Computed values

According to r2SCAN, quasi-harmonic to first order, Ni3CuGe6 [I4/mmm] has a mean linear thermal expansion coefficient at 300 K from r2SCAN of 17.4 ppm/K, an average linear thermal expansion coefficient from 300 to 1000 K calculated with r2SCAN of 18.2 ppm/K, a r2SCAN Grüneisen parameter γ at 300 K of 2.27 and a thermal pressure coefficient αK_T at 300 K calculated with r²SCAN of 6.12 MPa/K.
According to r2SCAN, quasi-harmonic to first order, antiperovskite Co3SnC [Pm-3m] has a mean linear thermal expansion coefficient at 300 K from r2SCAN of 10.3 ppm/K, an average linear thermal expansion coefficient from 300 to 1000 K calculated with r2SCAN of 11.3 ppm/K, a r2SCAN Grüneisen parameter γ at 300 K of 2.05 and a thermal pressure coefficient αK_T at 300 K calculated with r²SCAN of 6.51 MPa/K.
According to r2SCAN, quasi-harmonic to first order, Lu3TaO7 [C222_1] has a mean linear thermal expansion coefficient at 300 K from r2SCAN of 4.2 ppm/K, an average linear thermal expansion coefficient from 300 to 1000 K calculated with r2SCAN of 5.2 ppm/K, a r2SCAN Grüneisen parameter γ at 300 K of 0.75 and a thermal pressure coefficient αK_T at 300 K calculated with r²SCAN of 1.93 MPa/K.
At the r2SCAN, quasi-harmonic to first order level, CoTaO4 [P-42_1m] shows a mean linear thermal expansion coefficient at 300 K from r2SCAN of 4.1 ppm/K, an average linear thermal expansion coefficient from 300 to 1000 K calculated with r2SCAN of 5.6 ppm/K, a r2SCAN Grüneisen parameter γ at 300 K of 1.04 and a thermal pressure coefficient αK_T at 300 K calculated with r²SCAN of 3.00 MPa/K.
At the r2SCAN, quasi-harmonic to first order level, PaCoC2 [P4/nmm] shows a mean linear thermal expansion coefficient at 300 K from r2SCAN of 7.3 ppm/K, an average linear thermal expansion coefficient from 300 to 1000 K calculated with r2SCAN of 8.5 ppm/K, a r2SCAN Grüneisen parameter γ at 300 K of 1.93 and a thermal pressure coefficient αK_T at 300 K calculated with r²SCAN of 5.52 MPa/K.
At the r2SCAN, quasi-harmonic to first order level, NiZn2 [Cmcm] shows a mean linear thermal expansion coefficient at 300 K from r2SCAN of 15.9 ppm/K, an average linear thermal expansion coefficient from 300 to 1000 K calculated with r2SCAN of 16.6 ppm/K, a r2SCAN Grüneisen parameter γ at 300 K of 2.07 and a thermal pressure coefficient αK_T at 300 K calculated with r²SCAN of 6.68 MPa/K.
According to r2SCAN, quasi-harmonic to first order, LiHf2N3 [Immm] has a mean linear thermal expansion coefficient at 300 K from r2SCAN of 9.1 ppm/K, an average linear thermal expansion coefficient from 300 to 1000 K calculated with r2SCAN of 10.3 ppm/K, a r2SCAN Grüneisen parameter γ at 300 K of 1.87 and a thermal pressure coefficient αK_T at 300 K calculated with r²SCAN of 5.23 MPa/K.
At the r2SCAN, quasi-harmonic to first order level, MgCu6Zn5 [P-3m1] shows a mean linear thermal expansion coefficient at 300 K from r2SCAN of 20.0 ppm/K, a r2SCAN Grüneisen parameter γ at 300 K of 2.28 and a thermal pressure coefficient αK_T at 300 K calculated with r²SCAN of 7.02 MPa/K.